{"formula": "Lu4Hf3O12", "sg": "P-1", "case": "(110) surface, 7.8 Å film", "xc": "SG4", "calculated bandgap [eV]": 3.71}